First-principles data

We ran r2SCAN meta-GGA on calcium oxide in Fm-3m (sheared along [11-2] on (111), cell otherwise free to relax) (remark: past the first instability in r2SCAN) and found that its distance between the Ca-O neighbours that the load stretches most (at 42% shear strain) is 2.807 Å, its distance between the Ca-O neighbours that the load stretches most (at 45.5% shear strain) is 2.856 Å, its distance between the Ca-O neighbours that the load stretches most (at 49% shear strain) is 2.906 Å and its distance between the Ca-O neighbours that the load stretches most (at 52.5% shear strain) is 2.958 Å.